At the DFT (PBE) level, CdMgO4Zn2 in P3m1 (ε_[11-20] = +2%, uniaxial) shows an a-axis length of 3.358 Å, a c lattice constant of 10.91 Å, a density ρ of 5.096 g/cm³, a nearest-neighbor distance averaged over all atoms of 2.019 Å, a shortest Zn nearest-neighbour distance of 1.991 Å and a distance from Zn to its farthest first-shell neighbor of 2.043 Å.
At the DFT (PBE) level, Cu3SbSe4 in R3m (pressurized to 1.5 GPa) shows an a-axis length of 3.944 Å, a c lattice constant of 40.76 Å, a density ρ of 5.699 g/cm³ and a nearest-neighbor distance averaged over all atoms of 2.419 Å. In experiments on Cu3SbSe4 (sphalerite) at ambient pressure, the density is 6 g/cm³ (experimental).
At the DFT (PBEsol) level, Mg2SSe in P-4m2 (-0.8% uniaxial strain along [001]) shows an a-axis length of 4.112 Å, a c lattice constant of 5.736 Å, a density ρ of 2.733 g/cm³, a nearest-neighbor distance averaged over all atoms of 2.485 Å, a shortest Se nearest-neighbour distance of 2.552 Å and a distance from Se to its farthest first-shell neighbor of 2.552 Å.
According to DFT (PBE), AlGaNP in Pmm2 has an a-axis length of 3.511 Å, a b lattice parameter of 3.570 Å, a c lattice constant of 4.949 Å, a density ρ of 3.793 g/cm³, a nearest-neighbor distance averaged over all atoms of 2.084 Å and a shortest N nearest-neighbour distance of 1.977 Å.
According to PBE+U, Cr2Sb2Ga2O9 in Pbam has an a-axis length of 8.170 Å, a b lattice parameter of 8.257 Å and a c lattice constant of 5.977 Å.
At the PBE+D3(BJ) level, Pt3Se5Te in P3m1 ((0001) plane strained biaxially by +1.5%) shows an a-axis length of 3.880 Å, a c lattice constant of 14.22 Å, a density ρ of 9.920 g/cm³, a nearest-neighbor distance averaged over all atoms of 2.567 Å, a shortest Pt nearest-neighbour distance of 2.551 Å and a distance from Pt to its farthest first-shell neighbor of 2.636 Å.
According to DFT (r2SCAN), CSiW2 in R-3m (pressurized to 4.5 GPa) has an a-axis length of 2.883 Å, a c lattice constant of 20.66 Å, a density ρ of 13.66 g/cm³, a nearest-neighbor distance averaged over all atoms of 2.271 Å, a shortest Si nearest-neighbour distance of 2.690 Å and a distance from Si to its farthest first-shell neighbor of 2.883 Å.
According to DFT (r2SCAN), Pb5Se4Te in C2/m (at 0.5 GPa) has an a-axis length of 14.60 Å, a b lattice parameter of 4.404 Å, a c lattice constant of 10.79 Å, a density ρ of 8.136 g/cm³, a nearest-neighbor distance averaged over all atoms of 3.079 Å and an avg. NN distance at the Pb site (6 neighbors) of 3.116 Å.
According to DFT (PBE), AlAs2Ga2Sb in I-4m2 has an a-axis length of 4.183 Å, a c lattice constant of 17.62 Å, a density ρ of 4.720 g/cm³ and a nearest-neighbor distance averaged over all atoms of 2.534 Å.
At the DFT (PBEsol) level, ordered WGe0.5Si1.5 in Cmmm (ε_[100] = -2%, uniaxial) shows an a-axis length of 6.329 Å, a b lattice parameter of 15.86 Å, a c lattice constant of 3.247 Å, a density ρ of 10.69 g/cm³, a nearest-neighbor distance averaged over all atoms of 2.610 Å and a shortest W nearest-neighbour distance of 2.597 Å.
According to DFT (PBEsol), BaSrHf2O6 in Fm-3m has an a-axis length of 8.269 Å, a density ρ of 7.964 g/cm³, a nearest-neighbor distance averaged over all atoms of 2.239 Å, a shortest Sr nearest-neighbour distance of 2.924 Å and a distance from Sr to its farthest first-shell neighbor of 2.924 Å.
At the DFT (PBEsol) level, rutile O2V in P4_2/mnm ((110) plane strained biaxially by +1.5%) shows an a-axis length of 4.562 Å, a c lattice constant of 2.849 Å, a density ρ of 4.648 g/cm³, a nearest-neighbor distance averaged over all atoms of 1.918 Å, a shortest V nearest-neighbour distance of 1.912 Å and a distance from V to its farthest first-shell neighbor of 1.958 Å. Measurements on unstrained O2V (rutile, P42/mnm) find a = 4.555, c = 2.851 Å (metallic phase, above 340 K transition) and a density of 4.67 g/cm³.
At the DFT (PBEsol) level, Sn2Ge4Se3Te3 in Cm shows an a-axis length of 7.130 Å, a b lattice parameter of 12.50 Å, a c lattice constant of 7.328 Å, a density ρ of 6.167 g/cm³, a nearest-neighbor distance averaged over all atoms of 2.734 Å and an angle between the a and c axes of the conventional cell of 108.9 deg.
At the DFT (PBEsol) level, PtHgO2 in P21/c (-1% uniaxial strain along [010]) shows an a-axis length of 5.040 Å, a b lattice parameter of 4.419 Å, a c lattice constant of 5.428 Å, a density ρ of 11.96 g/cm³, a nearest-neighbor distance averaged over all atoms of 2.030 Å and a shortest O nearest-neighbour distance of 1.993 Å.
At the DFT (PBE) level, AlNbO6Pb2 in P4/mmm (ε_[110] = +2%, uniaxial) shows an a-axis length of 4.018 Å, a c lattice constant of 7.847 Å, a density ρ of 8.262 g/cm³, a nearest-neighbor distance averaged over all atoms of 2.110 Å, a shortest Al nearest-neighbour distance of 1.936 Å and a distance from Al to its farthest first-shell neighbor of 2.009 Å.
According to DFT (PBE), F4K2Pd in I4/mmm ((001) plane strained biaxially by -3%) has an a-axis length of 4.255 Å, a c lattice constant of 13.39 Å, a density ρ of 3.571 g/cm³, a nearest-neighbor distance averaged over all atoms of 2.277 Å, a shortest K nearest-neighbour distance of 2.614 Å and a distance from K to its farthest first-shell neighbor of 3.019 Å.